Calculated properties

r2SCAN run on vanadium disilicide [P6₂22], sulfur hopping between interstitial positions, along the migration path, S displaces a host Si atom and occupies its site (remark: not checked against measurements; an unconverged hop may be higher; reaching this path from the most stable site may cost more; by separate channels that join only at a higher energy) finished: migration barrier for diffusion within the (001) plane (without zero-point energy) = 0.66 eV, migration barrier for diffusion within the (001) plane (with zero-point energy) = 0.65 eV
r2SCAN run on F-passivated 2×1 Si(100) surface with each dimer atom capped by a single F, one impact of a neutral 25 eV Xe atom, normal incidence, aim point 0.1 Å from the highest-lying Si, line–atom distances 0.59 Å (F, 1.5 Å above top) and 0.10 Å (Si, at top), 0 K slab, at the peak of the force on the projectile (remark: not checked against measurements; one trajectory, not a mean) finished: potential energy (relative to the slab at rest and the projectile far away) = 4.33 eV
rev-vdW-DF2 run on (NH₂ + H)/AlN(101̄0) at full coverage (one NH₂ atop each surface Al, one H atop each surface N), band of the bend of NH bonded to three Al (4 modes per cell) at the reacting site before the step N-H* + HfCl4 → N-HfCl3* + HCl, cell area 0.9 nm² (remark: not checked against measurements) finished: infrared intensity (per cell, field normal to the surface) = 1.2 km/mol
harmonic transition-state theory on r2SCAN+rVV10//rev-vdW-DF2 run on dissociation of adsorbed AlH(CH₃)₂ into adsorbed AlH(CH₃) and CH₃ on Al/Cu-terminated η2-CuAl(001) (axis setting b < c < a) (remark: the same calculation in rev-vdW-DF2 missed its lab check on barriers; no saddle was found on the path) finished: log10 of the forward rate constant in s⁻¹ (200 °C) = 10.7, log10 of the forward rate constant in s⁻¹ (300 °C) = 11.4, log10 of the forward rate constant in s⁻¹ (400 °C) = 11.9, log10 of the backward rate constant in s⁻¹ (300 °C, per site at unit coverages) = 9.6, log10 of the reaction probability per collision from the gas (300 °C) = 0.0
r2SCAN+rVV10//rev-vdW-DF2 run on sublimation 1/2 Ti2(C8H14NO2)2(OiPr)6(s) → TiC17H35NO5(g) (C8H14NO2 has SMILES COCCN=C(C)C=C(C)[O-]), 1-formula-unit primitive cell of a hypothetical P1̄ molecular crystal, packed as in the analogous Zr compound (remark: the same calculation in rev-vdW-DF2 missed its lab check on differences between like compounds) finished: static sublimation energy (no vibrations) = 152.2 kJ/mol, sublimation enthalpy at 298 K = 147.3 kJ/mol
PBE0-D3(BJ)//ωB97X-D3(BJ) run on gas-phase ligand exchange between SiBr₄ and SiCl₄ to form SiBr₃Cl and SiBrCl₃ (remark: not checked against measurements) finished: reaction enthalpy at 298 K = 1.4 kJ/mol
optB88-vdW//rev-vdW-DF2 run on reaction 2 Ni(CH2CHCH2)Cp(g) + 2 SiH3Cl(g) → Ni2Si(s) + 2 CpH(g) + 2 CH3CHCH2(g) + SiCl2(g) + H2(g) (remark: this method missed its lab check, putting depositions too far uphill) finished: electronic reaction energy = -2.32 eV, reaction free energy with each gas at 1 bar (200 °C) = -3.63 eV, reaction free energy with each gas at 1 bar (300 °C) = -3.94 eV, reaction free energy with each gas at 1 bar (400 °C) = -4.24 eV
RPBE on r2SCAN geometries run on divanadium nitride [P3̄1m], rhenium-for-vanadium substitution (remark: not checked against measurements) finished: solution energy (against bulk Re and bulk V) = 1.68 eV